When AgCu₃ (I4/mmm) (at the lattice parameters of Cu₃In) is calculated with GGA-PBEsol, the resistivity times mean free path, ρλ (in the basal plane) is 7.380 10⁻¹⁶ Ω m² and the resistivity times mean free path, ρλ (along c) is 7.431 10⁻¹⁶ Ω m².
We ran GGA-PBEsol on Cu₅Ta (P6̄2m) and found that its resistivity times mean free path, ρλ (in the basal plane) is 11.37 10⁻¹⁶ Ω m², its resistivity times mean free path, ρλ (along c) is 19.44 10⁻¹⁶ Ω m², its Poisson's ratio (Hill average) is 0.350, its longitudinal speed of sound in a polycrystal is 4.850 km/s, its transverse speed of sound in a polycrystal is 2.330 km/s and its elastic Debye temperature is 336.6 K.
When La2P (I41/amd) is calculated with GGA-PBEsol, the resistivity times mean free path, ρλ (in the basal plane) is 14.32 10⁻¹⁶ Ω m², the resistivity times mean free path, ρλ (along c) is 18.96 10⁻¹⁶ Ω m², the Poisson's ratio (Hill average) is 0.269, the longitudinal speed of sound in a polycrystal is 3.765 km/s, the transverse speed of sound in a polycrystal is 2.118 km/s and the elastic Debye temperature is 220.3 K.
We ran r²SCAN on InCa₂ (I4/mmm) and found that its resistivity times mean free path, ρλ (in the basal plane) is 17.21 10⁻¹⁶ Ω m² and its resistivity times mean free path, ρλ (along c) is 13.48 10⁻¹⁶ Ω m².
We ran GGA-PBEsol on VWC₂ (R3̄m) (at the lattice parameters of WTiC₂) and found that its resistivity times mean free path, ρλ (in the basal plane) is 5.851 10⁻¹⁶ Ω m² and its resistivity times mean free path, ρλ (along c) is 6.210 10⁻¹⁶ Ω m².
We ran GGA-PBEsol on AlZn₂Cu (I4̄m2) and found that its resistivity times mean free path, ρλ (in the basal plane) is 6.755 10⁻¹⁶ Ω m² and its resistivity times mean free path, ρλ (along c) is 7.506 10⁻¹⁶ Ω m².
When SnNiSc (P6₃mc) is calculated with GGA-PBEsol, the resistivity times mean free path, ρλ (in the basal plane) is 16.48 10⁻¹⁶ Ω m², the resistivity times mean free path, ρλ (along c) is 7.181 10⁻¹⁶ Ω m², the Poisson's ratio (Hill average) is 0.303, the longitudinal speed of sound in a polycrystal is 4.914 km/s, the transverse speed of sound in a polycrystal is 2.612 km/s and the elastic Debye temperature is 333.7 K.
When AgTaZr (P4/nmm) is calculated with GGA-PBEsol, the resistivity times mean free path, ρλ (in the basal plane) is 8.275 10⁻¹⁶ Ω m², the resistivity times mean free path, ρλ (along c) is 14.85 10⁻¹⁶ Ω m², the Poisson's ratio (Hill average) is 0.337, the longitudinal speed of sound in a polycrystal is 4.355 km/s, the transverse speed of sound in a polycrystal is 2.161 km/s and the elastic Debye temperature is 272.3 K.